[r2SCAN] SnPbGe₃Si (space group Cc, No. 9): volume = 27.0 Å³ per atom
[TM] tetragonal TaRu, (100) biaxial strain, ε = -0.5%: reflectivity R(λ = 589 nm) = 50.50 %, n(589 nm) = 4.137, imaginary refractive index (589 nm) = 2.654, n(193 nm) = 1.320, imaginary refractive index (193 nm) = 3.224
[r2SCAN] ZrWO₄ (space group I4₁/amd, No. 141) (remark: doubtful: it includes the strain energy of another functional's geometry): formation energy per atom = -2.60 eV atom⁻¹
[PBEsol] Np₂Rh₂Sn (space group P4/mbm, No. 127), uniaxially strained by +3% along [001]: unit-cell edge length a = 7.352 Å, unit-cell parameter c = 3.675 Å, density ρ = 13.35 g/cm³, mean NN distance = 2.767 Å, shortest Rh–neighbor distance in the first coordination shell = 2.749 Å, longest Rh bond length in the first coordination shell = 2.897 Å